DFT results

| Crystal | Space group | System | Functional | Remark | Result |
|---|---|---|---|---|---|
| InAlP2 (P-4m2) with 3.12% of the P sites occupied by Se (6.8×10²⁰ cm⁻³) | - | ordered alloy, periodic array of neutral dopants, at the undoped r2SCAN lattice | r²SCAN | not checked against measurements | Δ(E_F − E_CBM) on switching on spin-orbit coupling for the pristine host in the rigid-band approximation (RBA) at the same n-type carrier density 0.024 eV |
| reaction Al(N(CH3)2)2(Cp)* → Al(N(CH3)2)2* + (Cp)* on Al-terminated Ni2Al3(10-11) | - | - | harmonic transition-state theory on rev-vdW-DF2 | this method missed its lab check on barriers; an adsorbate's ring lies on the surface, and has nearly left its metal | log10 of the rate constant of the forward reaction in s⁻¹ at 200 °C 7.4; log10 of the rate constant of the forward reaction in s⁻¹ at 300 °C 8.4; log10 of the rate constant of the forward reaction in s⁻¹ at 400 °C 9.1 |
| GaN (gallium(III) nitride) | - | lithium-for-gallium substitution, charge -2, C3v symmetry, atom: the defect's Li, with 4 N as neighbours | r²SCAN | - | highest local vibrational mode (LVM) frequency with only this atom allowed to move 479 cm⁻¹; Einstein wavenumber along the intermediate principal axis (all other atoms fixed) 478 cm⁻¹; ν̃_E (softest axis, all other atoms fixed) 460 cm⁻¹ |
| NiCp2 adsorbed on bare monoclinic ZrO2(-111) | - | coverage 0.75 per nm², intact | HSE06-D3//r2SCAN+rVV10 | not checked against measurements | adsorption energy, negative when adsorption is favourable -1.10 eV |
| reaction CuO(Cp)* → CuO* + (Cp)* on Cu(111) | - | - | harmonic transition-state theory on r2SCAN+rVV10//rev-vdW-DF2 | the same calculation in rev-vdW-DF2 missed its lab check on barriers | log10 of the rate constant of the forward reaction in s⁻¹ at 200 °C 6.5; log10 of the rate constant of the forward reaction in s⁻¹ at 300 °C 7.6; log10 of the rate constant of the forward reaction in s⁻¹ at 400 °C 8.4; log10 of the reverse rate coefficient in s⁻¹ per surface site at 300 °C, for unit coverages of the reacting species 10.2 |
| Al4Sb3As | No. 215 | interstitial hydrogen, an ordered alloy | r2SCAN+rVV10 with HSE06 band edges | a lower state may be missing; spin-orbit coupling matters here, and is left out | (1+/1-) transition level above the valence band 0.60 eV; (1+/1-) transition level below the conduction band 0.82 eV |
| surface reaction CCF2_ads → CF2_ads + C_ads over Rh(100) | - | - | optB88-vdW//rev-vdW-DF2 | the same calculation in rev-vdW-DF2 missed its lab check | forward activation barrier from the adsorbed reactant 1.00 eV |
| AbbA/AcB-stacked ZrSSe over GaSe (Se, Zr and S planes from the bottom up) | - | sites lettered from the bottom, anions in capitals, strained to a common lattice | rev-vdW-DF2 | not checked against measurements; sensitive to the choice of valence shells | stacking energy relative to AbbA BaC 61.06 meV per unit cell; interlayer spacing d (between the facing atomic planes) 3.721 Å |
| amorphous oxide of Ga and Zn in the atomic ratio 2:1 | - | Ga atom (bonded to 4 O; 3.51 Å from the defect) at an O vacancy holding one H (charge -1; as H on metal; the missing O was bonded to 3 Ga; nearest metals Ga at 1.5 Å, Ga at 2.0 Å, Zn at 2.7 Å, Ga at 2.8 Å and Zn at 3.4 Å) | r²SCAN | such values missed their lab check; a learned potential made the glass; metals trap two of the electrons | gallium-71 quadrupolar coupling C_Q 20.5 MHz; EFG tensor asymmetry 0.37 |
| amorphous oxide of In and Zn in the atomic ratio 1:2 | - | O atom (bonded to 2 In and 2 Zn; 3.12 Å from the defect) at interstitial H (charge +1; as a hydroxyl; nearest metals Zn at 2.4 Å, Zn at 2.5 Å, Zn at 2.5 Å, In at 2.6 Å and Zn at 2.6 Å) | r²SCAN | not checked against measurements; a learned potential made the glass; without the cell's charged background, about 0.2 eV higher per unit of positive charge; with the core hole its sign may differ | initial-state ΔBE(O 1s) vs. the O mean in the defect-free film 0.24 eV; initial-state O 1s core-level shift (CLS) from the same atom's binding energy in the pristine structure 0.09 eV |
| reaction chd* → cyclo[CH2CHCHCHCHCH]* + H* on Ir(111) precovered with 1.9 (MeCp) per nm² | - | 1.61 nm² cell, chd: 1,3-cyclohexadiene | optB88-vdW//rev-vdW-DF2 | the same calculation in rev-vdW-DF2 missed its lab check on clean surfaces' barriers; any barrier to entering the layer is left out | TS energy vs. gas-phase reactant -1.37 eV |
| Si (silicon) | - | complex formed by interstitial carbon and a substitutional bismuth impurity, net spin 1 μB at charge 0 and 0 μB at charge -1 | HSE | - | configuration-coordinate difference ΔQ between the q = 0 and q = -1 equilibrium geometries 1.07 amu^½ Å; max. atomic displacement, 0/-1 0.10 Å |